When Mn$_{3}$Pd$_{12}$Sb [P4/mmm] is calculated with DFT (r2SCAN), the DOS within ~0.4 eV of E$_{F}$ is 0.671 states/eV per atom, the spin polarization near the Fermi level is -11.45 % and the max. atomic spin moment m$_{s}$ is 4.296 Bohr magnetons.
We ran MACE-MPA-0 (machine-learned potential) on a neutral Ga-on-Al antisite in BaGaAlS4 [P4/nbm] (28-atom cell, from the pure elements) and found that its E$_{form}$ is 1.05 eV.
We ran DFT (r2SCAN) on neutral $\mathrm{V_{Se}}$ (site 5 of 6) in RaGa$_{2}$SiSe$_{6}$ [P1] (30-site supercell, all Δμ = 0 relative to the elemental phases) and found that its E$_{form}$ is 2.13 eV.
When Ga$_{8}$Te$_{3}$SeS$_{4}$ [P1] is calculated with GAM, the theoretical largest gap near E$_{F}$ is 1.148 eV and the theoretical E$_{LUMO}$ − E$_{HOMO}$ is 1.148 eV.
We ran DFT-LDA on a TlCdAsBr$_{6}$(11$\bar{2}$0) slab [P312] (slab thickness = 10.4 Å) and found that its ionization potential is 6.82 eV.
When an InGa$_{4}$AsSb$_{4}$(010) slab [Cm] (slab thickness = 6.5 Å) is calculated with DFT (PBEsol), the surface energy σ is 0.54 J m-2.
When a Ti$_{2}$Au$_{2}$C(10$\bar{1}$1) slab [R$\bar{3}$m] (slab thickness = 5.2 Å) is calculated with r2SCAN+SOC, the DOS within ~0.2 eV of E$_{F}$ is 0.482 states/eV per atom.
We ran TPSSh on Cs$_{2}$KRbTe$_{6}$ [Cm] and found that its theoretical E$_{g}$ is 1.25 eV.
We ran r2SCAN+rVV10 on a Nb$_{2}$MnSi$_{2}$(100) slab [P4/mbm] (slab thickness = 12.6 Å) (remark: not the ground state) and found that its electron work function is 3.93 eV.
We ran DFT (r2SCAN) on a neutral Mg vacancy (site 1 of 3) in Mg5VO6 [C2/m] (36-atom cell) and found that its average outward relaxation of the first-neighbor shell around the defect is 0.148 angstrom and its greatest distance moved by any host atom is 0.197 angstrom.
We ran GAM on neutral $\mathrm{V_{Ba}}$ in Ba$_{2}$Ga$_{3}$Sn$_{5}$ [P$\bar{4}$m2] (30-site supercell, all Δμ = 0 relative to the elemental phases) (remark: doubtful: it includes the strain energy of another functional's geometry) and found that its E$_{form}$ is 1.29 eV.
When a MnNiCu$_{2}$(100) slab [I$\bar{4}$m2] (slab thickness = 5.4 Å) is calculated with r2SCAN+rVV10, the net magnetic moment μ is 1.21 μ_B/atom.